{"formula": "m-hafnium dioxide", "case": "molybdenum incorporated on the hafnium sublattice, charge +1, spin 1/2, about C1 symmetry, nucleus: Hf with 7 O at 2.03 to 2.24 Å, 3.29 Å from the atom with the most spin", "xc": "r2SCAN on HSE06 geometries", "remark": "hardly checked against measurements for such a metal; the isotropic part lacks core polarization", "isotropic hyperfine coupling constant of ¹⁷⁷Hf [MHz]": 9.08, "¹⁷⁷Hf anisotropic hyperfine parameter b (A∥ = a + 2b) [MHz]": 0.47}